optB88-vdW//rev-vdW-DF2 run on HCOOH* → COOH* + H* on Ru(0001) precovered with 4.9 C₂H₅/nm², lateral cell area: 1.02 nm² (remark: the same calculation in rev-vdW-DF2 missed its lab check on clean surfaces' barriers; the layer has a lower arrangement that the search missed; the search may have missed a lower arrangement of the layer; the barrier may be far too high, as the top wasn't joined to the reactant; no saddle, as the path falls straight to the products) finished: energy of the highest point on the proposed path relative to the adsorbed reactant = 0.34 eV, energy of the highest point on the proposed reaction path with respect to the isolated adsorbed products = 1.05 eV